Calculations on a neutral oxygen vacancy in tetragonal YPd$_{2}$O$_{4}$ (No. 88) (O-rich) with r2SCAN meta-GGA yield a defect formation energy of 2.46 eV.
Calculations on a neutral selenium vacancy in monoclinic Ag$_{2}$HgSiTeSe$_{3}$ (No. 8) (Se-rich) with r2SCAN+rVV10 yield a defect formation energy of 1.69 eV.
With r2SCAN meta-GGA, we obtain for a neutral oxygen vacancy in triclinic PbCuAsO$_{4}$ (No. 2) (O-rich) a defect formation energy of 2.42 eV.
Calculations on a neutral Ni vacancy in NiSeO4 (Cmcm) (Ni-rich) with r2SCAN meta-GGA yield a defect formation energy of 5.13 eV.
Calculations on a neutral oxygen vacancy in monoclinic Rb$_{2}$Ti$_{4}$O$_{9}$ (No. 12) (O-rich) with r2SCAN+U yield a defect formation energy of 5.62 eV.
With r2SCAN meta-GGA, we obtain for a neutral sulfur vacancy in monoclinic Na$_{5}$AgGe$_{2}$S$_{7}$ (No. 15) (S-rich) a defect formation energy of 1.52 eV.
Calculations on a neutral copper vacancy in orthorhombic CuPtAsSe$_{2}$ (No. 36) (Cu-rich) with r2SCAN meta-GGA yield a defect formation energy of 0.45 eV.
Calculations on a neutral oxygen vacancy in orthorhombic CrVO$_{4}$ (O-rich) with r2SCAN+U yield a defect formation energy of 4.81 eV.